Tc3Se4I (P21/c) by r2SCAN+rVV10 with HSE06 band edges → p-type doping limit above the VBM -0.57 eV, EC − EF at the n-type dopability limit -1.07 eV
ScFeSi (Pnma), (101) surface, ending in ScSi over Sc by DFT-r2SCAN → workfunction 3.3 eV
diamond-cubic Ge, nearest-neighbor C_Ge–Ga_Ge pair by DFT-HSE06 → binding energy Eb for Fermi level at the valence band maximum (energy cost of separating the pair) 0.33 eV, binding energy Eb for Fermi level in the middle of the gap (energy cost of separating the pair) 0.33 eV, binding energy Eb for Fermi level at the conduction band minimum (energy cost of separating the pair) 0.33 eV, binding energy Eb for neutral pair from neutral constituents (energy cost of separating the pair) 0.33 eV
orthorhombic Cl4 K2 Zn1(010) slab (Pna21, no. 33), outermost layer K, subsurface 2 Cl, from the bulk band edges by r2SCAN+rVV10 → electron affinity χ 1.5 eV
CsSCN (Pnma), F on S's site, in equilibrium with the phases into which the crystal would decompose by r2SCAN+rVV10 with HSE06 band edges → formation energy in the +1 charge state with the Fermi level at the valence band maximum 1.81 eV, formation energy in the 0 charge state with the Fermi level at the valence band maximum 2.72 eV, formation energy in the -1 charge state with the Fermi level at the valence band maximum 4.79 eV
monoclinic ordered CaHf0.5Zr0.5O3 (P21/c, no. 14), Nb_Hf defect by r2SCAN with HSE06 band edges (remark: further charges may be stable) → number of unpaired electrons per defect of charge +1 0.00, number of unpaired electrons per defect of charge 0 1, number of unpaired electrons per defect of charge -1 2, number of unpaired electrons per defect of charge -2 3
YAB (YAl3(BO3)4), electron self-trapping by DFT-r2SCAN → polaron self-trapping energy 1.07 eV, energy level below the conduction band minimum 3.44 eV, lattice distortion energy 2.37 eV
CsBa2Ta3O10 (P4/mmm), O vacancy, site 2h at 0.5 0.5 0.1 by r2SCAN with HSE06 band edges (remark: further charges may be stable) → (+2/+1) CTL above the VBM 3.35 eV, (+2/+1) CTL below the CBM 0.03 eV, (+1/0) CTL above the VBM 3.37 eV, (+1/0) CTL below the CBM 0.01 eV
hexagonal Cd1 S1 (P63mc, no. 186), Co_Cd defect, 2a site at (0, 0, 0) by r2SCAN+rVV10 with HSE06 band edges (remark: further charges may be stable) → PL FWHM (300 K, electron capture, initial charge +1) 0.28 eV
monoclinic HfO2 (P21/c, no. 14), nearest-neighbor Al_Hf–Al_Hf pair by DFT-r2SCAN → metastable (0/-1) CTL above the VBM 1.33 eV, metastable (-1/-2) CTL above the VBM 0.55 eV
wurtzite GaN, nearest-neighbor As_N–O_N pair by DFT-HSE06 → (+2/+1) CTL above the VBM 0.07 eV, (+2/+1) CTL below the CBM 3.13 eV
tetragonal P2 S8 Zn3(111) slab (P-4n2, no. 118), outermost layer 4 S, subsurface 3 Zn, from the bulk band edges by DFT-HSE06 → valence band maximum below the vacuum level 6.7 eV
orthorhombic Cr6 Dy1 Ge6(100) slab (Amm2, no. 38), outermost layer 2 Ge, subsurface Ge by DFT-r2SCAN → workfunction 5.0 eV
GeIrS4 (C2/m) by r2SCAN+rVV10 → E_exf 23.4 meV/Å^2, E_exfoliation 82 meV per atom, exfoliation energy relative to a lower-energy bulk stacking 29.9 meV/Å^2, N(EF) of the monolayer 0.59 per eV per atom, work function W of the 2D sheet 6.46 eV
monoclinic Cl1 O2 Sb1 Zn1 (P21/m, no. 11) by r2SCAN+rVV10 → E_exf 35.6 meV/Å^2, E_exfoliation 101 meV per atom, exfoliation energy E_exf with the layer frozen at its bulk geometry 44.4 meV/Å^2, monolayer ionization energy 7.62 eV
tetragonal In1 S1 (I4/mmm, no. 139), Vac_In defect, defect formation energy minimized over growth conditions by r2SCAN with HSE06 band edges → formation energy in the +1 charge state with the Fermi level at the valence band maximum 2.54 eV, formation energy in the 0 charge state with the Fermi level at the valence band maximum 2.17 eV, formation energy in the -1 charge state with the Fermi level at the valence band maximum 2.17 eV
monoclinic Mn1 O16 P4 V3(010) slab (Pm, no. 6), outermost layer 2 O, subsurface V2P2O4 and, on the other side, outermost layer 2 O, subsurface MnVP2O4 by DFT-r2SCAN → averaged surface energy E_surf 0.45 J/m^2, half the trace of the mean surface stress tensor (tensile positive) -0.3 N/m
AgCd2AlS4 (I-42m), (101) surface, ending in half a plane of Ag over S, from the bulk band edges by DFT-r2SCAN → electron affinity χ 4.4 eV
Cu2Ga2TeSe3 (C2), (110) surface, ending in Te over Ga, from the bulk band edges by DFT-HSE06 → electron affinity χ 4.0 eV
monoclinic Cu5 Ga2 Zn2(010) slab (C2/m, no. 12), outermost layer Cu5 Ga2 Zn2, subsurface Cu5 Ga2 Zn2 by DFT-r2SCAN → workfunction 4.7 eV
B2 LaMg (Pm-3m), neutral La vacancy, La-rich by DFT-r2SCAN → formation energy E_f 2.0 eV
rhombohedral Au4 Ca2 La1 Sr1(10-11) slab (R-3m, no. 166), outermost layer a half-occupied layer of Sr, subsurface Au by DFT-r2SCAN → surface relaxation Δz of the outer Sr atoms (relative to the slab center, outward positive) 0.10 Å
monoclinic As4 Ba3 Si2 (C2/c, no. 15), Ge_As defect, 8f site at (0.25, 0.2, 0.29) by r2SCAN+rVV10 with HSE06 band edges → (+1/0) CTL above the VBM 0.18 eV, (+1/0) CTL below the CBM 1.15 eV, (0/-1) CTL above the VBM 0.85 eV, (0/-1) CTL below the CBM 0.47 eV
orthorhombic Cu1 Se3 Th1 Tl1 (Cmcm, no. 63), Vac_Th defect, defect formation energy minimized over growth conditions by r2SCAN+rVV10 with HSE06 band edges (remark: further charges may be stable) → formation energy in the +2 charge state with the Fermi level at the valence band maximum 2.47 eV, formation energy in the +1 charge state with the Fermi level at the valence band maximum 2.62 eV, formation energy in the 0 charge state with the Fermi level at the valence band maximum 2.63 eV, formation energy in the -3 charge state with the Fermi level at the valence band maximum 4.40 eV, formation energy in the -4 charge state with the Fermi level at the valence band maximum 5.38 eV
orthorhombic Ca2 Cu1 O3(101) slab (Immm, no. 71), outermost layer Ca, subsurface O by DFT-r2SCAN → local magnetic moment of the topmost Cu atoms 0.51 Bohr magnetons
triclinic As26 Ga27 N1 (P1, no. 1), Vac_As defect, 1a site at (0.87, 0.5, 0.22) by DFT-HSE06 → (+3/+1) CTL above the VBM 0.03 eV, (+3/+1) CTL below the CBM 1.03 eV, (+1/-1) CTL above the VBM 0.71 eV, (+1/-1) CTL below the CBM 0.36 eV
hexagonal Ca6 Ge1 Sn2(11-21) slab (P-62m, no. 189), outermost layer a half-occupied layer of Sn, subsurface 2 Ca by DFT-r2SCAN → workfunction 3.3 eV
hexagonal Cu1 Mg3 Pt1 Rh1 Y3(11-20) slab (P-6, no. 174), outermost layer a half-occupied layer of Mg, subsurface 2 Y and, on the other side, outermost layer a half-occupied layer of Mg, subsurface 2 Mg by DFT-r2SCAN → averaged surface energy E_surf 1.18 J/m^2, half the trace of the mean surface stress tensor (tensile positive) 1.4 N/m
MoRu6Al5 (Immm), (011) surface, ending in half a plane of Al over Ru, Al, Ru, Al, Ru and Mo by DFT-r2SCAN → workfunction 4.1 eV
orthorhombic Ba1 Ge1 Ni1(001) slab (Pnma, no. 62), outermost layer Ba, subsurface Ge by DFT-r2SCAN → surface energy σ 0.6 J/m^2
rhombohedral Ho1 Na1 Se2(10-14) slab (R-3m, no. 166), outermost layer Ho1 Na1 Se2, subsurface Ho1 Na1 Se2 by r2SCAN+rVV10 (remark: 4f levels left out) → computed surface gap 2.20 eV
tetragonal ordered CuIn0.5Al0.5S2 (I-4, no. 82), Vac_Cu defect, Wyckoff 2c, x = 0, y = 0.5, z = 0.25 by DD-RSH-CAM → (0/-1) CTL above the VBM 0.14 eV, (0/-1) CTL below the CBM 2.58 eV